Simulation summary

Crystal & Space group & Method & Energy relative to the I-42d structure [meV/atom] \\
\hline
GeS$_{2}$ & No. 137 & DFT (LDA) & 20.24 \\